{"compound": "YPt7Si6", "space_group": "R-3m", "method": "DFT (r2SCAN)", "magnetic moment per atom [μB per atom]": 0.0}
{"compound": "CuPN₂", "space_group": "I4̄2d, tetragonal", "method": "DFT (r2SCAN)", "r2SCAN high-frequency relative permittivity": 6.09}
{"compound": "RhPdAuIn₂", "space_group": "Amm2, orthorhombic", "system": "(0 0 1) face", "method": "the study of adsorption in HSE06 (starting from r2SCAN+rVV10's structures)", "hydrogen adsorption energy calculated with the HSE06 hybrid functional [eV]": -0.40}
{"compound": "Sr₂₃SnW₇MoO₄₈", "space_group": "P1̄, triclinic", "method": "r2SCANh", "density ρ [g/cm^3]": 6.08, "energy above the convex hull of competing phases [meV atom⁻¹]": 33}